Calculated properties

lonsdaleite (C) (P6$_3$/mmc), at 2 GPa by PBE0@PBE -> theoretical E$_g$^dir 6.997 eV; vs expt.: C (diamond, Fd-3m) at ambient pressure: smallest direct gap = 7.35 eV
TaBi$_2$PO$_8$ (Cm) by PBEsol0 -> theoretical E$_g$^dir 5.012 eV